We ran PBEsol (partly with r2SCAN force constants) + T-matrix and Boltzmann transport on V_As in ZB GaAs (charge state +1, free-carrier scattering neglected) (remark: the same calculation in r2SCAN missed its lab check on dopants that give free carriers; the defect's scattering is probably a little low; a lower structure may have been missed; this charge state may not be the stable one) and found that its threshold defect concentration (lowering the lattice thermal conductivity at 300 K by 10%) is 2.3e+18 cm⁻³ and its threshold defect concentration (lowering the lattice thermal conductivity at 300 K by 50%) is 4.4e+19 cm⁻³.
When Au_Si in 4H-SiC (space group P6_3mc, no. 186) (4H crystal, h site of the Si sublattice, uncharged defect, spin 2S = 3, mean over all directions) is calculated with PBEsol (partly with r2SCAN force constants) + T-matrix and Boltzmann transport (remark: the same calculation in r2SCAN missed its lab check; leaves out scattering by the defect's spin or reorientation; from a small supercell, whose images affect the defect strongly), the threshold defect concentration (lowering the lattice thermal conductivity at 300 K by 10%) is 1.8e+18 cm⁻³ and the threshold defect concentration (lowering the lattice thermal conductivity at 300 K by 50%) is 3.3e+19 cm⁻³.
We ran HSE06 (partly with r2SCAN force constants) + T-matrix and Boltzmann transport on H on N's site in BN (space group F-43m) (charge +2, no free-carrier scattering) (remark: the same calculation in r2SCAN missed its lab check on dopants that give free carriers; the defect's scattering is probably a little low; from a small supercell, whose images affect the defect strongly; rough, as a distortion around the defect is nearly unstable) and found that its threshold defect concentration (lowering the lattice thermal conductivity at 300 K by 10%) is 4e+18 cm⁻³ and its threshold defect concentration (lowering the lattice thermal conductivity at 300 K by 50%) is 6.1e+19 cm⁻³.
When Ti on Ga's site in ZnInGaO4 (space group R3m) (ordered model, charge +1, no free-carrier scattering, averaged over directions) is calculated with PBEsol (partly with r2SCAN force constants) + T-matrix and Boltzmann transport (remark: the same calculation in r2SCAN missed its lab check on dopants that give free carriers; the defect's scattering is probably a little low; the real, disordered material conducts heat much less well), the threshold defect concentration (lowering the lattice thermal conductivity at 300 K by 10%) is 4e+20 cm⁻³.
We ran HSE06 (partly with r2SCAN force constants) + T-matrix and Boltzmann transport on Al_B in zinc-blende BP (electrically neutral) (remark: the same calculation in r2SCAN missed its lab check) and found that its threshold defect concentration (lowering the lattice thermal conductivity at 300 K by 10%) is 3.1e+18 cm⁻³ and its threshold defect concentration (lowering the lattice thermal conductivity at 300 K by 50%) is 7.2e+19 cm⁻³.
We ran PBEsol (partly with r2SCAN force constants) + T-matrix and Boltzmann transport on Si_Al in zinc-blende AlP (space group F-43m, no. 216) (charge state +1, free-carrier scattering neglected) (remark: the same calculation in r2SCAN missed its lab check on dopants that give free carriers; the defect's scattering is probably a little low) and found that its threshold defect concentration (lowering the lattice thermal conductivity at 300 K by 10%) is 7.8e+19 cm⁻³.
When V on C's site in C (space group Fd-3m) (charge -1, 2 unpaired electrons, no free-carrier scattering) is calculated with HSE06 (partly with r2SCAN force constants) + T-matrix and Boltzmann transport (remark: the same calculation in r2SCAN missed its lab check on dopants that give free carriers; leaves out scattering by the defect's spin or reorientation; from a small supercell, whose images affect the defect strongly), the threshold defect concentration (lowering the lattice thermal conductivity at 300 K by 10%) is 1.3e+18 cm⁻³ and the threshold defect concentration (lowering the lattice thermal conductivity at 300 K by 50%) is 1.9e+19 cm⁻³.
When Mg_In in ZB InP (charge state -1, free-carrier scattering neglected) is calculated with r2SCAN + T-matrix and Boltzmann transport (remark: this method missed its lab check on dopants that give free carriers; the defect's scattering is probably a little low; the change in the bonds probably reaches beyond the atoms calculated), the threshold defect concentration (lowering the lattice thermal conductivity at 300 K by 10%) is 7.1e+18 cm⁻³ and the threshold defect concentration (lowering the lattice thermal conductivity at 300 K by 50%) is 1e+20 cm⁻³.
We ran HSE06 (partly with r2SCAN force constants) + T-matrix and Boltzmann transport on Be_Ge in diamond-cubic Ge (space group Fd-3m, no. 227) (charge state -2, free-carrier scattering neglected) (remark: the same calculation in r2SCAN missed its lab check on dopants that give free carriers; from a small supercell, whose images affect the defect strongly) and found that its threshold defect concentration (lowering the lattice thermal conductivity at 300 K by 10%) is 3.4e+19 cm⁻³ and its threshold defect concentration (lowering the lattice thermal conductivity at 300 K by 50%) is 5.1e+20 cm⁻³.
We ran HSE06 (partly with r2SCAN force constants) + T-matrix and Boltzmann transport on H_O in α-Ga2O3 (defects of charge +1, no scattering by free electrons or holes, mean over crystal directions) (remark: the same calculation in r2SCAN missed its lab check on dopants that give free carriers; the defect's scattering is probably a little low) and found that its threshold defect concentration (lowering the lattice thermal conductivity at 300 K by 10%) is 1.7e+20 cm⁻³.
We ran HSE06 (partly with r2SCAN force constants) + T-matrix and Boltzmann transport on Zn on Mg's site in MgO (space group Fm-3m) (neutral) (remark: the same calculation in r2SCAN missed its lab check) and found that its threshold defect concentration (lowering the lattice thermal conductivity at 300 K by 10%) is 5.5e+19 cm⁻³.
We ran r2SCAN + T-matrix and Boltzmann transport on Zn_i in zinc-blende GaP (charge state +2, free-carrier scattering neglected) (remark: this method missed its lab check on dopants that give free carriers; the defect's scattering is probably a little low) and found that its threshold defect concentration (lowering the lattice thermal conductivity at 300 K by 10%) is 2.3e+18 cm⁻³ and its threshold defect concentration (lowering the lattice thermal conductivity at 300 K by 50%) is 4.1e+19 cm⁻³.